Calculated properties

Within HSE12, rhombohedral Hf$_2$Nb$_2$VC$_5$ (space group R3m, No. 160) is found to have a density of electronic states g(E) within roughly 0.4 eV on either side of the Fermi level of 0.236 states/eV per atom. The (101) facet of tetragonal TaNb$_4$Mn$_5$ (space group P4/mmm, No. 123) (11.9 Å thick) was studied in r²SCAN, where its ⟨d$_{NN}$⟩ equals 2.525 angstrom, its film thickness (nucleus to nucleus) equals 11.12 angstrom and its minimum interatomic distance equals 2.358 angstrom. La at the Ti position (La$_{Ti}$) in B1 TiC (1/16 substitution) was studied in r²SCAN (remark: doubtful), where its substitution energy E$_{sub}$ equals 6.98 eV. Within HISS, the (100) facet of tetragonal CsNaTe (space group P4/nmm, No. 129) (13.1 Å thick) is found to have a calculated energy gap of 2.70 eV. O at the N position (O$_{N}$) (next to 3 V and 3 W) in hexagonal CrV$_2$WN$_4$ (space group P$\bar{6}$m2, No. 187) (1/16 substitution) was studied in LDA, where its density of electronic states g(E) within roughly 0.4 eV on either side of the Fermi level equals 0.558 states/eV per atom. Within HISS, the RbLi2F3(100) surface (space group I4/mmm, No. 139) (5.8 Å film) is found to have a calculated energy gap of 8.34 eV. Sb at the Ge position (Sb$_{Ge}$) in orthorhombic Fe$_2$Co$_5$Ge (space group Pbam, No. 55) (1/4 substitution) was studied in LDA (remark: doubtful: it includes the strain energy of another functional's geometry), where its substitution energy E$_{sub}$ equals 1.12 eV. cubic HoB$_{12}$ (space group Fm$\bar{3}$m, No. 225) was studied in LDA+U+SOC, where its net magnetization equals 0.29 μ_B/atom. Within PBEsol, the (10$\bar{1}$0) facet of hexagonal Hf$_3$Co$_2$Au$_3$ (space group P$\bar{6}$2m, No. 189) (6.0 Å thick) is found to have a γ$_{surf}$ of 2.46 J m⁻². The (11$\bar{2}$0) facet of trigonal UBi$_2$O$_6$ (space group P$\bar{3}$m1, No. 164) (5.8 Å thick) was studied in HSE06, where its ⟨d$_{NN}$⟩ equals 2.064 angstrom, its film thickness (nucleus to nucleus) equals 5.061 angstrom and its minimum interatomic distance equals 1.835 angstrom. Within r²SCAN, monoclinic Sc$_6$GeSe$_2$S$_3$ (space group C2/m, No. 12) is found to have a mean atomic volume of 19.1 Å^3/atom. Within r²SCAN, orthorhombic PdAg$_3$ (space group Pmmn, No. 59) is found to have a mean atomic volume of 16.6 Å^3/atom.